DFT results

r²SCAN+rVV10 predicts that LiHgOCl [Pmma] has a CBM effective mass of 0.60 m0. DFT-r2SCAN gives SrAu₂Ga₂Sn [P3̄m1] a heat of formation of -0.42 eV atom⁻¹. r²SCAN + SOC gives Bi₂O₂BrCl [P4mm] a magnitude of the valence-band spin splitting of 28 meV, a conduction-band spin splitting of 10 meV and a conduction-band spin-splitting constant α of 0.28 eV Å. r²SCAN shifted to the HSE06 gap gives NaLuCr₂O₈ [I4̄m2] an E_onset (direct absorption, α = 1/μm) of 3.61 eV, a theoretical offset of the absorption onset above the band gap of 0.16 eV, an E_onset (direct absorption, α = 10/μm) of 4.02 eV, an α at 589 nm (direct transitions only) of 0.00 per μm and a photovoltaic efficiency limit of a 0.5 μm film from direct optical transitions of 0.8 %. DFT-r2SCAN predicts that C40 NbSi2 [P6222] has a number of 4d electrons per niobium atom in filled states of 4.6, an EF-referenced center of mass of the occupied Nb 4d partial DOS of -2.88 eV, a number of 3p electrons per silicon atom in filled states of 2.6 and an EF-referenced center of mass of the occupied Si 3p partial DOS of -4.21 eV. DFT-r2SCAN predicts that SrCo₂Al₅ [Immm] has an electronic density of states at the Fermi level N(EF) of 0.58 per eV per atom. DFT-r2SCAN gives beta′-Eu₂Mo₃O₁₂ an energy above hull (E_hull) of 10 meV per atom, a cohesive energy of 5.76 eV atom⁻¹ and a crystallographic density Dx of 4.41 g/cm3. DFT-r2SCAN gives Sr2Cu2Al [C2/c] an EFG Vzz (Sr) of 3.34 ×10²¹ V/m², an asymmetry parameter of the electric field gradient at Sr of 0.96, a magnitude of CQ(Sr) of 24.7 MHz, a highest zero-field quadrupole resonance frequency of the Sr nuclei of 3.78 MHz, an EFG Vzz (Cu) of 4.66 ×10²¹ V/m² and an asymmetry parameter of the electric field gradient at Cu of 0.24. r²SCAN+rVV10 predicts that K₂Hg₃Ge₂S₈ [Aea2] has an energy above hull (E_hull) of 0.0 meV per atom, a cohesive energy of 3.11 eV atom⁻¹, a crystallographic density Dx of 4.70 g/cm3 and a formation energy with SOC of -0.661 eV atom⁻¹. In experiments on K2Hg3Ge2S8 (Aea2), the density is 4.674 g/cm³ (α, orthorhombic, from X-ray cell). DFT-r2SCAN gives Zr₅Sn₃S [P6₃/mcm] (remark: metallic, and in good metals electrons carry most of the heat) a Pugh's ductility index (B/G) of 1.60, a longitudinal speed of sound of 5.48 km s⁻¹, a shear wave velocity of 3.20 km s⁻¹, a mean sound velocity vm of 3.55 km s⁻¹, a ΘD of 382 K and a minimum lattice thermal conductivity κ_min of 0.87 W/m·K. DFT-r2SCAN predicts that PbCu2GeS4 [I-42m] has an EFG Vzz (Pb) of 24.7 ×10²¹ V/m², an asymmetry parameter of the electric field gradient at Pb of 0.00, an EFG Vzz (Cu) of 3.41 ×10²¹ V/m², an asymmetry parameter of the electric field gradient at Cu of 0.00, a magnitude of CQ(Cu) of 18.1 MHz and a highest zero-field quadrupole resonance frequency of the Cu nuclei of 9.07 MHz. DFT-HSE06 gives C₁₂H₁₈S₆ [R3̄] a theoretical band gap Eg of 4.48 eV. DFT-r2SCAN predicts that Pt6AgIn8 [R-3] (remark: metallic, and in good metals electrons carry most of the heat) has a Pugh's ductility index (B/G) of 3.00, a longitudinal speed of sound of 3.84 km s⁻¹, a shear wave velocity of 1.85 km s⁻¹, a mean sound velocity vm of 2.08 km s⁻¹, a ΘD of 228 K and a minimum lattice thermal conductivity κ_min of 0.57 W/m·K. DFT-HSE06 gives Gd₅Ru₂O₁₂ [C2/m] a theoretical smallest valence-to-conduction band separation at the same k-point of 2.11 eV. DFT-r2SCAN predicts that YNiGe₃ [I4mm] has a real part ε1 of the complex permittivity for 633 nm light of -3.9 and an Im(ε) at 633 nm of 29. DFT-r2SCAN predicts that UFeH₆ [C2/m] has a CBM effective mass of 4.30 m0. DFT-r2SCAN predicts that CaNi₃CuB [P6/mmm] (remark: metallic, and in good metals electrons carry most of the heat) has a Pugh's ductility index (B/G) of 2.02, a longitudinal speed of sound of 5.96 km s⁻¹, a shear wave velocity of 3.25 km s⁻¹, a mean sound velocity vm of 3.63 km s⁻¹, a ΘD of 466 K and a minimum lattice thermal conductivity κ_min of 1.3 W/m·K. DFT-r2SCAN predicts that δ′-Ti₂N has a magnitude of CQ(N) of 0.071 MHz and a highest zero-field quadrupole resonance frequency of the N nuclei of 0.053 MHz. DFT-r2SCAN gives Zr₂Pt [Pnma] an average QTAIM atomic volume of Zr of 15.7 Å³ and an average QTAIM atomic volume of Pt of 31.2 Å³. r²SCAN shifted to the HSE06 gap predicts that K₃NaP₂O₆F₂ [P3̄m1] has a refractive index for 589 nm light polarised normal to the c axis of 1.51 and a refractive index along the c axis at 589 nm of 1.49. r²SCAN+rVV10 gives Ba2Ga3Bi2 [C2/m] a B0 of 34 GPa. DFT-HSE06 gives Ba₃As₄O [P2₁/c] a theoretical band gap Eg of 0.97 eV. r²SCAN+U predicts that La₁₅Ni₈O₃₂ [Cm] has a mean net atomic charge of La from Bader analysis of 2.11 e, a mean net atomic charge of Ni from Bader analysis of 1.35 e and a mean net atomic charge of O from Bader analysis of -1.33 e. DFT-r2SCAN predicts that Ac₃AuO₆ [P2/m] has an energy above hull (E_hull) of 0.0 meV per atom, a cohesive energy of 5.98 eV atom⁻¹, a crystallographic density Dx of 9.51 g/cm3 and a formation energy with SOC of -2.881 eV atom⁻¹. r²SCAN+U gives In2AlVO6 [R3] an ab-plane hole mass of 5.1 m0 and a mh* along c of 6.8 m0. r²SCAN+U gives pyrochlore Hg₂Ni₂OF₆ an avg. spin mag. moment per Ni (own + induced) of 2 Bohr magnetons. r²SCAN shifted to the HSE06 gap + SOC predicts that Rb₂PoI₆ [I4/m] has a refractive index in the long-wavelength limit of 2.53, an electronic part of the relative permittivity (εel) of 6.38, an index of refraction at 589 nm of 3.44, a long-wavelength birefringence of 0.103, a birefringence (λ = 589 nm) of 0.027 and an E_onset (direct absorption, α = 1/μm) of 1.74 eV. DFT-r2SCAN gives TiMo₅Si₂ [P4̄m2] a CIE 1976 lightness of 82, a color coordinate a* of -2, a b* coordinate in CIELAB colour space of 2 and a C* (CIELAB color) of 3. DFT-r2SCAN gives CaRh₂GaSn [P4/nmm] an unscreened plasma frequency of 3.98 eV, a Fermi velocity vF (rms) of 4.79 ×10⁵ m/s, a ρ·λ of 16.9 ×10⁻¹⁶ Ω m², a min. plasma freq. of 3.07 eV, a maximum plasma energy ħω_p of 4.36 eV and an electrical resistivity times electron mean free path (ρ·λ) for transport along the best axis of 14.0 ×10⁻¹⁶ Ω m². r²SCAN shifted to the HSE06 gap predicts that Li₂CeO₃ [Cmmm] has an E_onset (direct absorption, α = 1/μm) of 4.69 eV, a theoretical offset of the absorption onset above the band gap of 0.34 eV, an E_onset (direct absorption, α = 10/μm) of 4.80 eV, an α at 589 nm (direct transitions only) of 0.00 per μm and a photovoltaic efficiency limit of a 0.5 μm film from direct optical transitions of 0.0 %. DFT-r2SCAN predicts that LaPtGe₂ [Cmcm] has a number of 4s electrons per germanium atom in filled states of 1.4, an EF-referenced center of mass of the occupied Ge 4s partial DOS of -8.91 eV, a number of 4p electrons per germanium atom in filled states of 2.7 and an EF-referenced center of mass of the occupied Ge 4p partial DOS of -3.37 eV. DFT-r2SCAN gives Nd₂CuScS₅ [Cmc2₁] a CBM effective mass of 1.50 m0.